gaseous Hf(NMe2)(OH)2 (name: (dimethylamido)dihydroxohafnium) was studied in ωB97X-D3(BJ), where its Hf-N distance equals 2.029 Å, its Hf-O distance (center to ligand) equals 1.940 Å, its N-Hf-O angle equals 115 degrees and its O-Hf-O angle equals 130 degrees.
the gas-phase reaction Hf(CH3O)(MeCp)2(CH3) + Si(NH2)4 → Hf(NHSi(NH2)3)(MeCp)2(CH3) + CH3OH (second reactant: a molecular model of an amino group; surface modeled: silicon nitride) was studied in ωB97X-D3(BJ), where its Hf-N distance (new bond in the first product) equals 2.07 Å, its Hf-N Mayer bond order (new bond in the first product) equals 1.06, its Hirshfeld charge on the Hf in the first product equals 0.55 e, its H-O distance (new bond in the second product) equals 0.96 Å and its H-O Mayer bond order (new bond in the second product) equals 0.98.
the second intermediate in the aqueous cleavage of the Hf-N bond of Hf(NH2)3-NHHf(NH2)3 (a cluster model of a nitrogen-rich nitride of Hf) by HF2⁻ (3 further explicit waters, etchant at 1 mol/L, a path on which the metal first binds the new group; at this point: with the bond whole and a new group other than water on the metal) was studied in B3LYP-D4/C-PCM, where its Hf-N distance (bond to the leaving group) equals 2.309 Å.
gaseous Hf(NEtMe) (name: (ethylmethylamido)hafnium) was studied in ωB97X-D3(BJ), where its Hf-N distance equals 1.987 Å.
Within ωB97X-D3(BJ), the reactant complex of the gas-phase reaction Hf(N(CH3)2)3Cp + cyclo[OSiH2OSiH2] → Hf(OSiH2OSiH2N(CH3)2)(N(CH3)2)2Cp (singlet; second reactant: a molecular model of a siloxane ring of two Si; surface modeled: silica) is found to have a Hf-N distance (bond that the reaction breaks) of 2.28 Å, a Hf-N Mayer bond order (bond that the reaction breaks) of 0.46, a Si-O distance (bond that the reaction breaks) of 1.70 Å, a Si-O Mayer bond order (bond that the reaction breaks) of 1.03, a Hf-O distance (bond that the reaction forms) of 3.77 Å and a Hf-O Mayer bond order (bond that the reaction forms) of 0.02.
the product complex of the gas-phase reaction Hf(N(CH3)2)4 + cyclo[NHSiH2NHSiH2] → Hf(cyclo[NSiH2NHSiH2])(N(CH3)2)3 + HN(CH3)2 (singlet; second reactant: a molecular model of a silazane ring of two Si; surface modeled: silicon nitride) was studied in ωB97X-D3(BJ), where its Hf-N distance (bond that the reaction breaks) equals 2.41 Å, its Hf-N Mayer bond order (bond that the reaction breaks) equals 0.36, its H-N distance (bond that the reaction breaks) equals 2.84 Å, its H-N Mayer bond order (bond that the reaction breaks) equals 0.00, its Hf-N distance (bond that the reaction forms) equals 2.03 Å and its Hf-N Mayer bond order (bond that the reaction forms) equals 1.12.
the gas-phase ligand exchange Hf(N(CH3)2)4 + AlH3 → HfH(N(CH3)2)3 + AlH2(N(CH3)2) was studied in ωB97X-D3(BJ), where its Hf-N distance (reacting bond in the first reactant) equals 2.05 Å, its Hf-N Mayer bond order (reacting bond in the first reactant) equals 1.04, its Hirshfeld charge on the Hf in the first reactant equals 0.70 e, its Al-H distance (reacting bond in the second reactant) equals 1.59 Å, its Al-H Mayer bond order (reacting bond in the second reactant) equals 0.95 and its Hirshfeld charge on the Al in the second reactant equals 0.49 e.
the product complex of the gas-phase reaction Hf(N(CH3)2)3Cp + HOSiH2OSiH2OH → Hf(OSiH2OSiH2OH)(N(CH3)2)2Cp + HN(CH3)2 (singlet; second reactant: a molecular model of a pair of neighbouring silanols; surface modeled: silica) was studied in ωB97X-D3(BJ), where its Hf-N distance (bond that the reaction breaks) equals 2.48 Å, its Hf-N Mayer bond order (bond that the reaction breaks) equals 0.30, its H-O distance (bond that the reaction breaks) equals 2.46 Å, its H-O Mayer bond order (bond that the reaction breaks) equals 0.00, its Hf-O distance (bond that the reaction forms) equals 2.02 Å and its Hf-O Mayer bond order (bond that the reaction forms) equals 0.82.